α-quartz SiO$_{2}$(0001) with 9.7 geminal silanols/nm² and 2.8 added HCl/nm², one impact of a neutral 25 eV Ar atom, incident along the normal, on a line that passes 1.88 Å from Cl 2.1 Å above the top and 0.48 Å from H 0.6 Å above the top, slab at 0 K, depths below the host's highest atom, negative above it; r2SCAN molecular dynamics (remark: the total energy wasn't well conserved; one trajectory, not a mean); increase in potential energy at t = 1.2 fs: -0.01 eV; increase in potential energy at t = 7.1 fs: 0.03 eV; increase in potential energy at t = 13 fs: 0.39 eV; increase in potential energy at t = 19 fs: 1.68 eV; increase in potential energy at t = 25.1 fs: 3.19 eV; increase in potential energy at t = 31.5 fs: 3.21 eV